Calculated properties

According to PBEsol on HSE06 geometries, a vacancy on the oxygen sublattice in rutile (O2Ti) (charge 0, spin 1, about C1 symmetry, nucleus: Ti with 6 O at 1.98 to 2.05 Å, 7.52 Å from the atom with the most spin) (remark: not checked against measurements) has a quadrupole coupling eQVzz/h of ⁴⁷Ti of 12.6 MHz.
According to ωB97M-V/SMD//B3LYP-D4 with 12 explicit outer waters, the acid dissociation [Ba(C3H2O4)(H2O)6] ⇌ [Ba(C3H2O4)(OH)(H2O)5]⁻ + H⁺ in water (ligand, in any protonation state: malonate) (remark: this method missed its lab check; the method's mean absolute error on like measurements is 1.6 log units; a species may have a lower form) has a pKa at 25 °C of 13.3 and a standard Gibbs energy of reaction at 25 °C of 76.0 kJ/mol.
At the r²SCAN level, an O atom (bonded to 2 Ga and 1 Zn; 3.81 Å from the defect) at interstitial H (charge -1; as a hydroxyl; nearest metals Zn at 2.4 Å, Zn at 2.5 Å, Ga at 2.6 Å, Ga at 2.7 Å and Zn at 2.7 Å) in amorphous gallium zinc oxide with an atomic Ga:Zn ratio of 1:1 (remark: not checked against measurements; a learned potential made the glass; metals trap two of the electrons; includes a lasting rearrangement of the glass; without the cell's charged background, about 0.2 eV higher per unit of positive charge; with the core hole its sign may differ) shows an initial-state O 1s binding-energy shift (relative to its element's mean in the defect-free film) of 0.04 eV and an initial-state O 1s binding-energy shift (relative to the same atom without the defect) of 0.01 eV.
At the ωB97M-V/C-PCM//B3LYP-D4 level, the silicon nitride wet-etch step in which water, aided by NH3, cleaves the Si-N bond of the model cluster Si(NH2)F2-NHSiH3 in aqueous solution (3 additional explicit water molecules, 1 M etchant, associative mechanism) (remark: this method missed its lab check) shows a Gibbs energy of the reactant complex relative to the separated reactants (25 °C) of 32.7 kJ/mol, a Gibbs energy of the first transition state relative to the separated reactants (Si-O forms and H transfer, 25 °C) of 49.3 kJ/mol, a Gibbs energy of the first intermediate relative to the separated reactants (adduct, 25 °C) of -5.0 kJ/mol, a Gibbs energy of the second transition state relative to the separated reactants (H transfer, 25 °C) of 0.8 kJ/mol, a Gibbs energy of the second intermediate relative to the separated reactants (adduct, 25 °C) of -23.8 kJ/mol and a Gibbs energy of the third transition state relative to the separated reactants (Si-O forms, 25 °C) of 18.0 kJ/mol.
At the r2SCAN on HSE06 geometries level, substitutional zinc on the indium site complexed with substitutional aluminum on the indium site in cubic In2O3 (charge 0, spin 1/2, on the In site with 6 O at a mean 2.18 Å and the In site with 6 O at a mean 2.19 Å, about C1 symmetry, nucleus: Zn with 4 O at 2.01 to 2.14 Å, part of the defect, 2.65 Å from the atom with the most spin) (remark: a lower, rearranged state exists; the isotropic part lacks core polarization) shows an isotropic ⁶⁷Zn hyperfine coupling a of -17.0 MHz and an axial ⁶⁷Zn hyperfine coupling b (A∥ = a + 2b) of 1.75 MHz.
According to HSE, C substituting for O, with H added, near the a-HfO2/a-InGa3Zn2O8 interface (0.1 Å deep in a-HfO2, measured from interface 1) (remark: one site in one model; a metastable level; the glass itself may hold the carrier; includes a wider rearrangement of the stack; its depth differs with its charge; this method missed its lab check) has a transition level above valence band of amorphous InGa3Zn2O8 (+2/+1) of 2.76 eV.
According to PBE0-D3(BJ), gaseous CH3CH2N(CH3)CH3 has a shortest C-H distance of 1.090 Å, a longest C-H distance of 1.11 Å, a C-C distance of 1.51 Å, a shortest C-N distance of 1.440 Å and a longest C-N distance of 1.45 Å.
At the DD-r2SCAN level, a vacancy of O in θ-Al2O3 (C2/m) (on the O site with 3 Al neighbours at a mean 1.79 Å, net spin 0 μB at charge 0 and 1 μB at charge -1) (remark: such values missed their lab check) shows a vertical photoionization energy (electron release from charge -1) of 2.23 eV and a vertical emission energy if radiative (hole capture at charge -1) of 6.42 eV.
According to optB86b-vdW on r2SCAN geometries, Be migration by the vacancy mechanism in Ni2Si (Pnma) (on Ni's site, paired with a vacancy of Ni, axes b < a < c) (remark: not checked against measurements) has a solute-vacancy binding energy (positive if they attract) of 0.14 eV.
At the GGA-PBEsol level, the band of the torsion of SH bonded to Ge (one mode per cell) at the reacting site after the step S-H* + SiMe3(NMe2) → S-SiMe3* + HNMe2 on Ge(100)-(2×1), with one SH and one H on each dimer, and every SH on the same side of the row (1.3 nm² cell) (remark: the product may have lower forms) shows a harmonic wavenumber of 399 cm-1.
At the r2SCAN-D4//ωB97X-D3(BJ) level, the gas-phase dissociative electron attachment e⁻ + LaH(iPr)2 → La(iPr)2 + H⁻ (remark: not checked against measurements) shows a thermochemical threshold energy at 0 K of 2.19 eV.
According to r2SCAN molecular dynamics, one impact of a neutral 50 eV Ar atom on bare Ru(0001) surface (impact along the surface normal, target point offset 0.1 Å from the center of the largest top-layer opening, initial lateral distances 1.46 and 1.58 Å to top Ru atoms, substrate temperature 0 K, depths referenced to the highest host atom, positive inward) (remark: one trajectory, not a mean) has a depth of the projectile (at 0.8 fs) of -3.87 Å, a depth of the projectile (at 5 fs) of -3.22 Å, a depth of the projectile (at 9.2 fs) of -2.57 Å, a depth of the projectile (at 13.4 fs) of -1.92 Å, a depth of the projectile (at 17.8 fs) of -1.27 Å and a depth of the projectile (at 22.6 fs) of -0.64 Å.